| Compound | Space group | Method | Remark | Hole conductivity effective mass (directional harmonic mean) [m₀] |
|---|---|---|---|---|
| nitrogen | Cmcm | vdW-DF3-opt1 | doubtful | 5.675 |